delafossite CuAlO₂ (space group #166), beryllium incorporated on the aluminum sublattice, site fraction 1/7
functional: DFT-PBEsol
substitution energy: 2.7 eV

MoRu₂Si(110) surface (space group #123), 8.1 Å thick film
functional: DFT-HSE06
work function: 4.7 eV

Ca₂BeN₂ (space group #139), oxygen incorporated on the nitrogen sublattice, site fraction 1/10
functional: DFT-HSE06
remark: doubtful
net spin moment of the cell: 0.250 μB
largest spin moment on one atom: 0.009 μB

CrPdP(101̄0) surface (space group #189), 16.4 Å thick film
functional: HISS
computed band gap: 0.0 eV

PtPdNi2Si2 (space group P4mm), Al substituting for Ni, 1 in 8
functional: DFT-HSE06
density of states within about 0.4 eV of the Fermi level: 0.260 states/eV per atom

HfMoN₂(112̄0) surface (space group #187), 4.4 Å thick film
functional: DFT-PBEsol
work function: 4.0 eV

MoOCl₃ (space group #14), niobium incorporated on the molybdenum sublattice, site fraction 1/8
functional: DFT (LDA)
net spin moment of the cell: 7 μB
largest spin moment on one atom: 0.777 μB

TiTaC₂ (space group #99), hafnium incorporated on the tantalum sublattice (site 3 of 3), site fraction 1/12
functional: DFT-HSE06
density of states within about 0.4 eV of the Fermi level: 0.219 states/eV per atom